Calculated properties

compound	symmetry	case	method	remark	result
ordered BiSbSe0.5Te2.5	Pm	free-standing 2D crystal, 2L	PBE+D3(BJ)	doubtful	ionization potential 5.05 eV
Ba2Sn	Pnma	Cd substitutional on Sn, 1 of 8 replaced	DFT (PBE)	-	computed highest occupied to lowest unoccupied eigenvalue gap 0.000 eV
EuTe (europium monotelluride)	Fm-3m	(001) face, film thickness 15.9 Å	DFT (PBEsol)	-	mean NN distance 3.154 Å; distance between the top and bottom atomic planes of the slab 12.94 Å; min. internuclear distance 3.107 Å
HfZrSnSe6	P312	sheet, 3 layers	PBE+D3(BJ)	-	mean NN distance 2.685 Å; height difference Δz between the highest and lowest atoms 15.46 Å; mean interlayer d-spacing 6.127 Å
t-platinum dibismuthide	-	neutral Bi monovacancy (site 3 of 3), calculated in a cell of 27 atoms	DFT (PBEsol)	-	N(E) within ~0.4 eV of EF 0.450 states/eV per atom
(11-20) Cs2FI surface	R-3m	film thickness 9.6 Å	DFT (LDA)	-	electron affinity (EA) 2.12 eV
Fe2P-type Pt2Ge	-	-	PW91	-	N(E) within ~0.2 eV of EF 0.241 states/eV per atom
Pb3Si3N8	P-6	-	DFT (PBE)	-	lattice parameter a 8.443 Å; lattice parameter c 3.216 Å; density 6.840 g cm⁻³; mean NN distance 1.865 Å; average nearest-neighbor distance around Pb (CN = 4) 2.160 Å